DFT-HSE06 gives an N vacancy with added H and F near the interface of Si3N4 on the polar faces of GaN (Si3N4/GaN interface #1 (Ga-polar, (0001)), 1.2 Å on the amorphous Si3N4 side) (remark: one site in one model; this method missed its lab check) an ε(+3/+1) − E_VBM, GaN of 1.44 eV. HISS predicts that N on O's site near the interface of Al2O3 on GaN(0001) (0.8 Å into the amorphous Al2O3 from interface 1, the Ga face, (0001), of GaN against Al2O3, at a site bonded to 2 Al + 1 Ga) (remark: one site in one model; the same calculation in HSE06 missed its lab check) has an ε(+1/0) − E_VBM, GaN of 1.11 eV and an ε(0/-1) − E_VBM, GaN of 1.85 eV.